Simulation summary

We ran DFT (LDA) on MgGeZn2S2O2 [Pmm2] and found that its formation enthalpy is -1.25 eV/atom.
When Rb2InBiCl6 [R3, no. 146] is calculated with DFT-r2SCAN, the minimum optical phonon frequency ω_min at the Γ point (imaginary modes negative) is 41.57 cm^-1, the average electronic part of the relative permittivity is 3.575 and the long-wavelength refractive index n_∞ averaged over polarisation directions is 1.891.